DFT results

Within DFT (LDA), TiCoCuNi (F-43m) (on the lattice of TiCoCuAl) is found to have an average DOS within approximately ±0.2 eV of the Fermi level of 0.969 states/eV per atom, a ⟨vF⟩ of 2.003 10⁵ m/s and a maximum site-projected spin moment of 0.000 μB.